First-principles data

When tetragonal BiCa4Se2I (space group I4/mmm) is calculated with r²SCAN, the formation energy is -1.79 eV per atom.
We ran HSE on orthorhombic Cu2PtZr (space group Cmcm) (remark: doubtful: it includes the strain energy of another functional's geometry) and found that its formation energy is -0.52 eV per atom.
We ran r2SCAN+rVV10 on rhombohedral BiYLu2O6 (space group R3) and found that its formation energy is -3.23 eV per atom.
When trigonal YCsSe2 (space group P-3m1) is calculated with GGA-PBEsol, the formation energy is -1.73 eV per atom.
When tetragonal VYS4 (space group I41/amd) is calculated with GGA-PBEsol, the formation energy is -1.25 eV per atom.
We ran LDA on triclinic Cd2Zn2MgTe5 (space group P1) (remark: doubtful: it includes the strain energy of another functional's geometry) and found that its formation energy is -0.46 eV per atom.
We ran PET-OMAD-S (machine-learned potential) on RhCu2Al4 (space group Cmmm) and found that its formation energy is -0.49 eV per atom.
We ran PET-OMAD-S (machine-learned potential) on Ag3PdAl3 (space group I4mm) and found that its formation energy is -0.29 eV per atom.